Simulation summary

Rb$_{2}$KRuF$_{6}$ in Fm$\bar{3}$m by TPSS => net magnetic moment μ 0.10 μB/atom
AlVNb$_{2}$O$_{8}$ in Cm, spins ferromagnetic by mBJ => net magnetic moment μ 0.17 μB/atom